Computed values

Within PBE0-D3(BJ) on r2SCAN+rVV10 geometries, one CO molecule in hydrogenated amorphous carbon (a-C:H, 36 at.% H, C96H54 cell) (at the limiting aperture of a single model cell, centered 1.75 Å from the closest atom of the undeformed glass, with a nearest contact of 1.78 Å from diffusant O to network H) (remark: not checked against measurements; the glass is a bond-switching model; for the intact gas, which may also react with the glass) is found to have an E_a for permeation (highest transition state on the easiest route through the glass vs. the free gas) of 1.91 eV and a bottleneck energy of the easiest diffusion path through the glass, relative to the most stable site of 2.21 eV.
Within PBE0-D3(BJ) on r2SCAN+rVV10 geometries, one CH4 molecule in SiO2 (amorphous, Si:OH = 6:1, model formula Si36O75H6) (remark: not checked against measurements; the glass is a bond-switching model; in some cells counted from a lower form of the glass, or a lower path may be missing) is found to have a permeation energy barrier ΔE_perm (top of the easiest pathway through the glass, with the free gas as zero), median value for 5 cells of 0.90 eV and a median of E_TS − E_min for diffusion over 5 cells (TS: highest point of the easiest path through the glass, min: lowest-energy site) of 1.16 eV.
One He atom in methyl-terminated OSG (SiCOH) with Me/Si ≈ 0.67 (Si27C18O45H54 cell) (at the limiting aperture of a single model cell, centered 1.77 Å from the closest atom of the undeformed glass, with a nearest contact of 2.18 Å from diffusant He to network H) was studied in r2SCAN+rVV10 (remark: not checked against measurements; the glass is a bond-switching model), where its E_a for permeation (highest transition state on the easiest route through the glass vs. the free gas) equals 0.08 eV, its bottleneck energy of the easiest diffusion path through the glass, relative to the most stable site equals 0.12 eV and its ZPE correction to the permeation barrier equals 0.02 eV.
Within rev-vdW-DF2 on r2SCAN+rVV10 geometries, one Ne atom in SiO2 (amorphous, low density) (at the limiting aperture of a single model cell, centered 2.95 Å from the closest atom of the undeformed glass, with a nearest contact of 2.96 Å from diffusant Ne to network O) (remark: not checked against measurements; the glass is a bond-switching model; the top is approximate, as no saddle converged) is found to have an E_a for permeation (highest transition state on the easiest route through the glass vs. the free gas) of -0.05 eV and a bottleneck energy of the easiest diffusion path through the glass, relative to the most stable site of 0.03 eV.
One Ar atom in amorphous SiC:H dielectric whose H atomic fraction is 42% (represented by Si40C44H60) (bottleneck site of one supercell, within a ring formed by 9 Si and 9 C atoms, centred 1.56 Å from the closest atom of the undistorted network, shortest contact Ar···H = 2.09 Å) was studied in r2SCAN+rVV10 (remark: not checked against measurements; the glass is a bond-switching model), where its E_a for permeation (highest transition state on the easiest route through the glass vs. the free gas) equals 2.21 eV, its bottleneck energy of the easiest diffusion path through the glass, relative to the most stable site equals 2.51 eV and its ZPE correction to the permeation barrier equals 0.03 eV.
Within rev-vdW-DF2 on r2SCAN+rVV10 geometries, one H2O molecule in organosilicate glass (SiCOH) with one methyl group to each Si (modelled as Si22C22O33H66) (at one cell's bottleneck, centred 1.65 Å from the nearest atom of the undisturbed glass, closest contact H to H 2.07 Å) (remark: not checked against measurements; the glass is a bond-switching model; a lower path may be missing) is found to have an E_a for permeation (highest transition state on the easiest route through the glass vs. the free gas) of -0.03 eV and a bottleneck energy of the easiest diffusion path through the glass, relative to the most stable site of 0.50 eV.
One Kr atom in amorphous phase of Si4O5N2 (at the migration bottleneck of one glass model, inside a ring with 6 Si, 3 N and 3 O members, centred 1.98 Å from the nearest atom before gas insertion, tightest contact 2.69 Å from guest Kr to host O) was studied in PBE0-D3(BJ) on r2SCAN+rVV10 geometries (remark: not checked against measurements; a learned potential made the glass), where its E_a for permeation (highest transition state on the easiest route through the glass vs. the free gas) equals 2.47 eV and its bottleneck energy of the easiest diffusion path through the glass, relative to the most stable site equals 2.74 eV.
One Kr atom in amorphous Si2N2O (at one cell's bottleneck, in a ring of 6 Si, 2 N and 4 O atoms, centred 1.98 Å from the nearest atom of the undisturbed glass, closest contact Kr to N 2.44 Å) was studied in PBE0-D3(BJ) on r2SCAN+rVV10 geometries (remark: not checked against measurements; a learned potential made the glass), where its E_a for permeation (highest transition state on the easiest route through the glass vs. the free gas) equals 4.85 eV and its bottleneck energy of the easiest diffusion path through the glass, relative to the most stable site equals 5.17 eV.
One H2O molecule in hydrogenated amorphous silicon carbonitride (SiCN:H) with 39% H (modelled as Si36N22C28H54) (at one cell's bottleneck, centred 2.03 Å from the nearest atom of the undisturbed glass, closest contact H to H 1.46 Å) was studied in r2SCAN+rVV10 (remark: not checked against measurements; the glass is a bond-switching model; for the intact gas, which may also react with the glass), where its E_a for permeation (highest transition state on the easiest route through the glass vs. the free gas) equals -0.20 eV, its bottleneck energy of the easiest diffusion path through the glass, relative to the most stable site equals 0.41 eV and its ZPE correction to the permeation barrier equals 0.07 eV.
Within r2SCAN+rVV10, one H2O molecule in hydrogenated amorphous silicon, with 10% H (modelled as H12Si108) (at one cell's bottleneck, in a ring of 16 Si atoms, centred 1.42 Å from the nearest atom of the undisturbed glass, closest contact H to H 1.39 Å) (remark: not checked against measurements; a learned potential made the glass; for the intact gas, which may also react with the glass; one of the path's saddles is unconfirmed, so the barrier may be too low) is found to have an E_a for permeation (highest transition state on the easiest route through the glass vs. the free gas) of 1.00 eV, a bottleneck energy of the easiest diffusion path through the glass, relative to the most stable site of 1.32 eV and a ZPE correction to the permeation barrier of 0.06 eV.
One H2 molecule in amorphous SiBCN containing 8 atomic percent hydrogen (modeled as Si28B24N54C8H10) (bottleneck of a single cell, ring of 4 Si + 5 B + 9 N, center 1.78 Å from nearest unperturbed host atom, min. contact H–H 1.84 Å) was studied in r2SCAN+rVV10 (remark: not checked against measurements; the glass is a bond-switching model; for the intact gas, which may also react with the glass), where its E_a for permeation (highest transition state on the easiest route through the glass vs. the free gas) equals 0.09 eV, its bottleneck energy of the easiest diffusion path through the glass, relative to the most stable site equals 0.27 eV and its ZPE correction to the permeation barrier equals 0.09 eV.
One Ne atom in H-free amorphous silicon oxycarbide with 9 at.% C (Si42C10O64 model) was studied in rev-vdW-DF2 on r2SCAN+rVV10 geometries (remark: not checked against measurements; the glass is a bond-switching model; in some cells the top is approximate, as no saddle converged), where its permeation energy barrier ΔE_perm (top of the easiest pathway through the glass, with the free gas as zero), median value for 5 cells equals 0.30 eV and its median of E_TS − E_min for diffusion over 5 cells (TS: highest point of the easiest path through the glass, min: lowest-energy site) equals 0.41 eV.
One triplet O2 molecule in B/P co-doped amorphous silica (3 B and 2 P per 14 Si, Si28B6P4O75 supercell) (at one cell's bottleneck, in a ring of 4 Si, 1 B, 2 P and 7 O atoms, centred 1.82 Å from the nearest atom of the undisturbed glass, closest contact O to O 2.43 Å) was studied in r2SCAN+rVV10 (remark: not checked against measurements; the glass is a bond-switching model; the search can miss sites where the gas takes an electron or reacts), where its E_a for permeation (highest transition state on the easiest route through the glass vs. the free gas) equals 1.03 eV, its bottleneck energy of the easiest diffusion path through the glass, relative to the most stable site equals 1.32 eV and its ZPE correction to the permeation barrier equals 0.06 eV.
Within rev-vdW-DF2 on r2SCAN+rVV10 geometries, one Xe atom in amorphous SiOCN containing 11 atomic percent hydrogen (modeled as Si40O40N18C10H14) (at the migration bottleneck of one glass model, inside a ring with 7 Si, 2 N and 5 O members, centred 1.79 Å from the nearest atom before gas insertion, tightest contact 2.66 Å from guest Xe to host O) (remark: not checked against measurements; the glass is a bond-switching model) is found to have an E_a for permeation (highest transition state on the easiest route through the glass vs. the free gas) of 4.68 eV and a bottleneck energy of the easiest diffusion path through the glass, relative to the most stable site of 5.13 eV.
Within PBE0-D3(BJ) on r2SCAN+rVV10 geometries, one CO molecule in hydrogenated amorphous silicon nitride (SiN:H) with 20% H (modelled as Si44N62H26) (at one cell's bottleneck, in a ring of 6 Si and 6 N atoms, centred 0.84 Å from the nearest atom of the undisturbed glass, closest contact C to H 1.89 Å) (remark: not checked against measurements; the glass is a bond-switching model; for the intact gas, which may also react with the glass) is found to have an E_a for permeation (highest transition state on the easiest route through the glass vs. the free gas) of 3.45 eV and a bottleneck energy of the easiest diffusion path through the glass, relative to the most stable site of 3.90 eV.
One NH3 molecule in amorphous Si46N32C26H28 (SiCN:H, [H] = 21 at.%) (bottleneck of a single cell, ring of 7 Si + 5 C + 2 N, center 1.05 Å from nearest unperturbed host atom, min. contact H–H 1.61 Å) was studied in PBE0-D3(BJ) on r2SCAN+rVV10 geometries (remark: not checked against measurements; the glass is a bond-switching model; for the intact gas, which may also react with the glass; one of the path's saddles is unconfirmed, so the barrier may be too low; a lower path may be missing), where its E_a for permeation (highest transition state on the easiest route through the glass vs. the free gas) equals 2.32 eV and its bottleneck energy of the easiest diffusion path through the glass, relative to the most stable site equals 3.26 eV.